First-principles data

La2Mo2C3 (space group C2/m), +3% biaxial strain in the (100) plane
functional: SevenNet-0 (machine-learned potential)
energy relative to the unstrained structure: 8.609 meV per atom
half-trace of the in-plane stress tensor (compression negative): 2.365 GPa

K2TaAlO6 (space group Fm-3m), -3% uniaxial strain along [001]
functional: PET-OMat-S (machine-learned potential)
energy relative to the unstrained structure: 8.153 meV per atom
uniaxial normal stress (compression negative): -7.402 GPa

Sr3Ca3HfO8 (space group C2/m), -2% uniaxial strain along [001]
functional: r2SCAN meta-GGA
energy relative to the unstrained structure: 3.386 meV per atom
uniaxial normal stress (compression negative): -3.253 GPa

orthorhombic perovskite calcium zirconium trioxide, (010) plane strained biaxially by +1.6%
functional: DFT (PBEsol)
energy relative to the unstrained structure: 6.747 meV per atom
half-trace of the in-plane stress tensor (compression negative): 5.291 GPa

chalcopyrite CuGaS2 (space group I-42d), -2% uniaxial strain along [110]
functional: CHGNet 0.3.0 (machine-learned potential)
energy relative to the unstrained structure: 0.813 meV per atom
uniaxial normal stress (compression negative): -0.570 GPa

Mg2ZrPbO6 (space group R3), +1% biaxial strain in the (0001) plane
functional: DFT (PBEsol)
energy relative to the unstrained structure: 2.019 meV per atom
half-trace of the in-plane stress tensor (compression negative): 2.980 GPa

trigonal ordered Si0.5Sn0.5 (space group P3m1), -2.25% (0001) biaxial strain, out-of-plane dimension fixed
functional: PET-MAD-S 1.6 (machine-learned potential)
energy relative to the unstrained structure: 12.85 meV per atom
half-trace of the in-plane stress tensor (compression negative): -3.511 GPa

trigonal CsScMnI6 (space group P312), (0001) plane strained biaxially by -3%
functional: CHGNet 0.3.0 (machine-learned potential)
energy relative to the unstrained structure: 3.449 meV per atom
half-trace of the in-plane stress tensor (compression negative): -0.370 GPa